NiAs-type MnSe
functional: HSE
calculated Eg: 2.21 eV
lab value: MnSe (NaCl type, Fm-3m): band gap 2.5 eV